Simulation summary

Within HSE06, Mg3Sb2O8 [R-3m] is found to have a V/N of 12.0 Å³/atom.
CdAl2SeTe3 [P1] (+3% axial strain along [010] at fixed cross-section) was studied in PET-OMat-S (machine-learned potential), where its strain energy per atom equals 3.511 meV/atom and its uniaxial stress (+ tensile, − compressive) equals 1.145 GPa.
Within PBEsol, PdSi2 [Fm-3m] is found to have a V/N of 15.9 Å³/atom.
Rb2HgSe [Fm-3m] was studied in mBEEF, where its harmonic mean of the directional hole effective masses equals 0.987 m_e.